Calculated properties

Q: What does GGA-PBE give for TiMoSe2Te2 in Pm, monoclinic (P = 1.5 GPa)?
A: The density of states within about 0.4 eV of the Fermi level is 0.629 states/eV per atom.